zinc-blende GaP [F-43m], As on Ga's site, net spin 0 μB at charge +2 and 1 μB at charge +1
functional: r2SCAN
remark: the same atoms are lower as another defect; such barriers missed their lab check, and real ones can be far lower
Marcus barrier height for electron trapping at the defect with charge +2: 1.62 eV
ΔEb for hole capture, q = +1 (classical, from potential energy curves along the configuration coordinate): 0.06 eV
hole capture barrier from Marcus theory (initial charge state +1): 0.05 eV

ordered Hf0.5Zr0.5O2 [Pc], Zn_Hf center, spin magnetic moments of 0 and 1 μB in charge states 0 and -1, respectively
functional: HISS
remark: a lower electronic state was found; one charge is never the lowest (negative U); one vibration describes it poorly; the host also self-traps holes; from an extrapolated curve; such barriers missed their lab check, and real ones can be far lower
hole capture barrier from Marcus theory (initial charge state -1): 0.23 eV

Ge-I, (P_Ge + Va_Ge) complex, spin magnetic moments of 1 and 0 μB in charge states -2 and -3, respectively
functional: HISS
remark: other motions may carry the capture; the carrier moves to other atoms on the way, and a lower barrier may exist; such barriers missed their lab check, and real ones can be far lower
hole capture barrier from Marcus theory (initial charge state -3): 1.00 eV

baddeleyite (O2Zr), As_O center, O site type: 4 × Zr at mean 2.21 Å, spin polarization 1 μB at q = +4 and 0 μB at q = +3
functional: HISS
remark: it has rearranged away from the named sites; one charge is never the lowest (negative U); such barriers missed their lab check, and real ones can be far lower
Marcus barrier height for electron trapping at the defect with charge +4: 2.47 eV

alpha-GaN, (S_N + Va_Ga) complex, spin magnetic moments of 2 and 1 μB in charge states 0 and -1, respectively
functional: DD-r2SCAN
remark: such barriers missed their lab check, and real ones can be far lower
Marcus barrier height for electron trapping at the defect with charge 0: 0.59 eV
hole capture barrier from Marcus theory (initial charge state -1): 0.54 eV

antiferrodistortive O3SrTi, Tc_Ti center, spin magnetic moments of 1 and 2 μB in charge states +2 and +1, respectively
functional: r2SCAN
remark: the carrier changes its orbital on the way; depends on the cell's size; may include a distortion of the host itself; such barriers missed their lab check, and real ones can be far lower
Marcus barrier height for electron trapping at the defect with charge +2: 0.08 eV
hole capture barrier from Marcus theory (initial charge state +1): 0.02 eV

cubic SeZn, Sn_Zn center, spin magnetic moments of 0 and 1 μB in charge states +2 and +1, respectively
functional: r2SCAN
remark: such barriers missed their lab check, and real ones can be far lower
Marcus barrier height for electron trapping at the defect with charge +2: 0.20 eV
ΔEb for hole capture, q = +1 (classical, from potential energy curves along the configuration coordinate): 0.07 eV
hole capture barrier from Marcus theory (initial charge state +1): 0.05 eV

β-N4Si3 [P63/m], (C_Si + Ge_Si) complex, spin-polarized, total moment 0 μB at charge state -2 and 1 μB at charge state -3, not the lowest-energy structure but a metastable one at charge state -2
functional: HISS
remark: one charge is never the lowest (negative U); other motions may carry the capture; one vibration describes it poorly; the carrier changes its orbital on the way; from an extrapolated curve; such barriers missed their lab check, and real ones can be far lower
hole capture barrier from Marcus theory (initial charge state -3): 0.89 eV

zinc-blende InP [F-43m], Pt_In center, spin magnetic moments of 3 and 2 μB in charge states 0 and -1, respectively
functional: r2SCAN
remark: the spin is unsure; such barriers missed their lab check, and real ones can be far lower
Marcus barrier height for electron trapping at the defect with charge 0: 0.08 eV
hole capture barrier from Marcus theory (initial charge state -1): 0.36 eV

monoclinic HfO2 [P21/c], (W_Hf + Va_Hf) complex, spin magnetic moments of 2 and 1 μB in charge states +2 and +1, respectively
functional: DD-r2SCAN
remark: the same atoms are lower as another defect; the pair isn't bound at some charges; such barriers missed their lab check, and real ones can be far lower
Marcus barrier height for electron trapping at the defect with charge +2: 2.03 eV

diamond cubic Si, (Au_Si + C_i) complex, spin magnetic moments of 1 and 0 μB in charge states 0 and -1, respectively
functional: DD-r2SCAN
remark: the spin is unsure; the same atoms are lower as another defect; may be a broken-symmetry spin state; other motions may carry the capture; such barriers missed their lab check, and real ones can be far lower
hole capture barrier from Marcus theory (initial charge state -1): 0.66 eV

zinc-blende Si0.5Ge0.5, Ir_Si center, ordered alloy, total magnetic moment 0 μB for q = +1 and 1 μB for q = 0
functional: DD-r2SCAN
remark: such barriers missed their lab check, and real ones can be far lower
Marcus barrier height for electron trapping at the defect with charge +1: 0.50 eV
ΔEb for hole capture, q = 0 (classical, from potential energy curves along the configuration coordinate): 0.53 eV
hole capture barrier from Marcus theory (initial charge state 0): 0.36 eV

InGaZnO4 [P2/m], vacancy of In next to interstitial H, with its cations ordered, on the In site with 6 O neighbours at a mean 2.19 Å, net spin 2 μB at charge +2 and 1 μB at charge +1
functional: r2SCAN
remark: the same atoms are lower as another defect; one vibration describes it poorly; one charge would lose its carrier to a band; from an extrapolated curve; such barriers missed their lab check, and real ones can be far lower
Marcus barrier height for electron trapping at the defect with charge +2: 0.11 eV
ΔEb for hole capture, q = +1 (classical, from potential energy curves along the configuration coordinate): 0.50 eV
hole capture barrier from Marcus theory (initial charge state +1): 0.36 eV

rutile SnO2 [P42/mnm], Pd on Sn's site, net spin 0 μB at charge 0 and 1 μB at charge -1
functional: r2SCAN
remark: one charge would lose its carrier to a band; from an extrapolated curve; such barriers missed their lab check, and real ones can be far lower
Marcus barrier height for electron trapping at the defect with charge 0: 0.46 eV
hole capture barrier from Marcus theory (initial charge state -1): 0.42 eV

cubic In2O3, (Sn_In + Va_O) complex, In site type: 6 × O at mean 2.19 Å, spin polarization 0 μB at q = +3 and 1 μB at q = +2
functional: DD-r2SCAN
remark: one charge is never the lowest (negative U); the pair isn't bound at some charges; the host also self-traps holes; from an extrapolated curve; such barriers missed their lab check, and real ones can be far lower
hole capture barrier from Marcus theory (initial charge state +2): 1.64 eV

A-La2O3, Co_La center, spin magnetic moments of 4 and 3 μB in charge states 0 and -1, respectively
functional: DD-r2SCAN
remark: the host also self-traps holes; such barriers missed their lab check, and real ones can be far lower
hole capture barrier from Marcus theory (initial charge state -1): 0.28 eV

w-AlN, (Ca_Al + Va_Al) complex, spin magnetic moments of 1 and 0 μB in charge states +1 and 0, respectively
functional: DD-r2SCAN
remark: the same atoms are lower as another defect; other motions may carry the capture; the carrier moves to other atoms on the way, and a lower barrier may exist; such barriers missed their lab check, and real ones can be far lower
hole capture barrier from Marcus theory (initial charge state 0): 0.36 eV

bixbyite O3Sc2, Va_Sc center, 6-coordinate Sc site, mean Sc–O bond length 2.12 Å, spin-only moments 0 μB (charge -1) and 1 μB (charge -2), charge -2 in a higher-lying local minimum
functional: HSE06
remark: one charge is never the lowest (negative U); a lower electronic state was found; the carrier changes its orbital on the way; one vibration describes it poorly; such barriers missed their lab check, and real ones can be far lower
Marcus barrier height for electron trapping at the defect with charge -1: 0.01 eV
ΔEb for hole capture, q = -2 (classical, from potential energy curves along the configuration coordinate): 0.25 eV
hole capture barrier from Marcus theory (initial charge state -2): 0.12 eV

zinc-blende AsGa [F-43m], Ir_Ga center, spin magnetic moments of 0 and 1 μB in charge states +2 and +1, respectively
functional: DD-r2SCAN
remark: such barriers missed their lab check, and real ones can be far lower
Marcus barrier height for electron trapping at the defect with charge +2: 2.05 eV
ΔEb for hole capture, q = +1 (classical, from potential energy curves along the configuration coordinate): 0.00 eV
hole capture barrier from Marcus theory (initial charge state +1): 0.00 eV

beta-Ga2O3 [C2/m], (Mg_Ga + Va_Ga) complex, first Ga site 4-coordinate by O, mean 1.84 Å, second Ga site 6-coordinate by O, mean 2.00 Å, spin-only moments 2 μB (charge -2) and 1 μB (charge -3), charge -2 in a higher-lying local minimum
functional: r2SCAN
remark: the pair isn't bound at some charges; an unsure charge correction; its two charges lie on unlike sites; such barriers missed their lab check, and real ones can be far lower
Marcus barrier height for electron trapping at the defect with charge -2: 0.35 eV

4H-CSi [P63mc], (B_C + H_i) complex, quasi-cubic C site, spin moment 1 μB in charge state -1 and 0 μB in charge state -2
functional: HISS
remark: one charge is never the lowest (negative U); the pair isn't bound at some charges; other motions may carry the capture; the carrier moves to other atoms on the way, and a lower barrier may exist; one vibration describes it poorly; from an extrapolated curve; such barriers missed their lab check, and real ones can be far lower
hole capture barrier from Marcus theory (initial charge state -2): 0.18 eV

α-quartz GeO2 [P3121], Va_Ge center, spin-polarized, total moment 1 μB at charge state -1 and 0 μB at charge state -2, not the lowest-energy structure but a metastable one at charge state -1
functional: r2SCAN
remark: one charge is never the lowest (negative U); one vibration describes it poorly; from an extrapolated curve; such barriers missed their lab check, and real ones can be far lower
Marcus barrier height for electron trapping at the defect with charge -1: 0.01 eV
hole capture barrier from Marcus theory (initial charge state -2): 0.10 eV

α-quartz O2Si [P3221], (P_Si + O_i) complex, spin-polarized, total moment 1 μB at charge state 0 and 0 μB at charge state -1, not the lowest-energy structure but a metastable one at charge state 0
functional: HISS
remark: one vibration describes it poorly; such barriers missed their lab check, and real ones can be far lower
Marcus barrier height for electron trapping at the defect with charge 0: 1.14 eV
hole capture barrier from Marcus theory (initial charge state -1): 0.16 eV